We ran DFT (r2SCAN) on orthorhombic FeNi₂Pd₃ [Cmmm] and found that its E_f is -0.07 eV per atom.

When the (120) surface plane of wurtzite-derived zinc silicon nitride is calculated with r²SCAN+rVV10, the surface energy per unit area is 2.46 J m-2.